HSE06 run on Al2GaRu3 in Cmmm, (010) face, d_slab = 12.6 Å finished: calculated energy gap = 0.0 eV
LDA run on TiSiO4 in P-42_1m, (001) face, d_slab = 11.4 Å finished: calculated energy gap = 1.5 eV
WC run on HfRb2Cl6 in R-3, (0001) face, d_slab = 11.6 Å finished: calculated energy gap = 4.1 eV
HSE12s run on Ag3Au4Pd in I4/mmm, (100) face, d_slab = 6.1 Å finished: calculated energy gap = 0.0 eV
HSE06 run on AgPt2B in P2_1/m, (100) face, d_slab = 11.2 Å finished: calculated energy gap = 0.0 eV
HISS run on CuCaO2 in Cmmm, (110) face, d_slab = 8.1 Å finished: calculated energy gap = 0.0 eV; vs experimental value: bulk CuCaO2 (P4/mmm): band gap 1.5 eV
r2SCAN run on IrMoTaTi, thin (110)-oriented layer, approximately 9 Å thick, with Ni on the outermost Ir sites finished: calculated energy gap = 0.0 eV
HSE06 run on Sn2AuPd3Sb6 in R-3, (0001) face, d_slab = 7.5 Å finished: calculated energy gap = 0.0 eV
HSE06 run on CoZnMg2F8 in P-1 finished: calculated energy gap = 5.3 eV
PBEsol run on V3Ti in P4/nmm, (100) face, d_slab = 4.5 Å finished: calculated energy gap = 0.0 eV
HSE06 run on ZnCoIr2 in R3m, (11-20) face, d_slab = 8.1 Å finished: calculated energy gap = 0.0 eV
HISS run on AlAg2Y in Fm-3m, (110) face, d_slab = 7.1 Å finished: calculated energy gap = 0.0 eV
r2SCAN run on TiSn2 in Fddd finished: calculated energy gap = 0.0 eV
PBEsol run on NiCo3SiGe in Pmn2_1, (100) face, d_slab = 7.4 Å finished: calculated energy gap = 0.0 eV
r2SCAN run on SnMnTl2Te4 in I-42m, (100) face, d_slab = 8.4 Å (remark: not the ground state) finished: calculated energy gap = 1.1 eV
GW (G0W0@PBEsol) run on ordered Al0.25Ga0.75Te0.75Se0.25 in Cm finished: calculated energy gap = 0.9 eV